DFT results

| Crystal | Symmetry | System | Functional | Remark | Result |
|---|---|---|---|---|---|
| CaLa2Se4 | I-42d | Cl substituting for Se, 1 in 16 | PET-OMAD-S (machine-learned potential) | - | ΔE<sub>sub</sub> -0.62 eV |
| FeRh<sub>4</sub> | I4/mmm | Ni substituting for Fe, site fraction 1/5 | PBEsol+DMFT | not the ground state | long-time d-shell moment in the paramagnet (maximum over sites) 2.437 Bohr magnetons; largest instantaneous d-shell magnetic moment 2.748 Bohr magnetons |